Calculations on ScNi5 (P63mc) with r²SCAN yield a magnetic moment per atom of 0.3 μ_B/atom.
With r²SCAN, we obtain for BaCa₂O₃ (P-3m1, no. 164) a cell volume per atom of 16 Å^3/atom.
With r2SCAN+U, we obtain for Ba₂BiCoO₅ (P1, no. 1) a magnetic moment per atom of 0.0 μ_B/atom.
Calculations on TaNb₃Mn₈Sn₄ (Pm-3m, no. 221) with r²SCAN yield a formation energy from the elements of -0.1 eV atom⁻¹.
With r²SCAN, we obtain for Mn₃Pd (P4/mmm, no. 123) a formation energy from the elements of -0.3 eV atom⁻¹.
With r²SCAN, we obtain for Co₂SbTe (P-6m2, no. 187) a magnetic moment per atom of 0.7 μ_B/atom.
Calculations on Bi₂MnSnS₆ (C2/m, no. 12) with r²SCAN yield a cell volume per atom of 24 Å^3/atom.
With r²SCAN, we obtain for Na₄IrO₄ (I4/m, no. 87) a modulus of elasticity in shear of 29 GPa and a modulus of elasticity of 73 GPa.
Calculations on Li₂CdSiTe₄ (I-4, no. 82) with r2SCAN+rVV10 yield a formation energy from the elements of -0.6 eV atom⁻¹.
With DD-RSH-CAM with spin-orbit coupling, we obtain for SrO₂ (P1, no. 1) a calculated E_g of 5.5 eV.
With r2SCAN+rVV10, we obtain for MoO2F (P4/mbm) a magnetic moment per atom of 0.0 μ_B/atom.
With r2SCAN+U+rVV10, we obtain for CuSiO3 (Pnma) a magnetic moment per atom of 0.0 μ_B/atom.